First-principles data

1. SnPbSSe (space group No. 11): GGA-PBEsol K0 56 GPa
2. Ag2AuPt (110) surface (space group No. 25), 4.6 Å thick film: r2SCAN meta-GGA mean density of states in a window of roughly ±0.2 eV centred on EF 0.427 states/eV per atom
3. WSeTe, Ga replacing W in a sheet, 12.5% Ga doping: mTASK mean density of states in a window of roughly ±0.4 eV centred on EF 0.199 states/eV per atom
4. Rb5AgO2S (space group P4/mmm): GGA-PBEsol mean atomic volume 31.0 A^3/atom
5. WSSe (space group No. 51), neutral Se-site vacancy, 24 atoms per supercell: r2SCAN+D3(BJ) avg. 1NN radial relaxation around the defect (+ outward, − inward) -0.067 Å, largest host-atom relaxation distance 0.088 Å
6. AgBaSeF (space group No. 129): r2SCAN0 calculated max. energy gap near EF 3.256 eV, calculated occupied-unoccupied gap 3.256 eV
7. InGaNAs (space group R3m), (11-20) surface, 5.6 Å film: r2SCAN meta-GGA CBM depth below vacuum 4.56 eV
8. AlB5P5As (space group No. 6): GGA-PBEsol mean density of states in a window of roughly ±0.4 eV centred on EF 0.090 states/eV per atom